Simulation summary

When a 5-atom Mn cluster on bare θ-TaN(0001), ending in Ta (lowest form found, unreacted with the surface) is calculated with r2SCAN+rVV10 (remark: this method missed its lab check; a larger cell may hold a lower, longer shape; the program warned about an electronic state; the slab's magnetism may be an artefact), the energy gain per atom on clustering of isolated adatoms (positive if clustering is favorable) is -0.01 eV, the E_detach (one atom to an isolated adatom) is -0.14 eV, the binding energy per atom relative to free atoms (positive = bound) is 3.60 eV and the fragmentation energy into adsorbed clusters of 3 and 2 atoms is 0.43 eV.
We ran DFT (PBEsol) on a 3-atom Ti cluster on TiN(111), with a full layer of NH in the places of the next N (lowest form found, including any reaction with the surface) (remark: the same calculation in r2SCAN+rVV10 missed its lab check; it reacts with the surface, and a lower structure may well be missing; an idealized termination) and found that its energy gain per atom on clustering of isolated adatoms (positive if clustering is favorable) is 0.48 eV.